According to DD-r2SCANH, the neutral oxygen vacancy (site 2 of 8) in Cd$_{3}$Ga$_{2}$GeO$_{8}$ [Cm] (28-atom cell) has a computed max. energy gap near E$_{F}$ of 1.976 eV and a computed gap between the highest occupied and lowest unoccupied levels of 1.976 eV.

At the HSE06 level, Fr$_{2}$Se [Fm-3m] shows an a-axis length of 8.599 angstrom, a ρ of 5.485 g/cm3, an average nearest-neighbor distance ⟨d$_{NN}$⟩ of 3.723 angstrom and a separation of the closest pair of atoms of 3.723 angstrom.

At the HSE06 level, a (11-20)-oriented InAl$_{3}$P$_{2}$Sb$_{2}$ surface [P3m1] (10.4 Å film) shows a computed direct band gap of 1.740 eV.

At the LDA level, MoPt$_{6}$Pd [P4/mmm] shows an average DOS within approximately ±0.4 eV of the Fermi level of 1.043 states/eV per atom.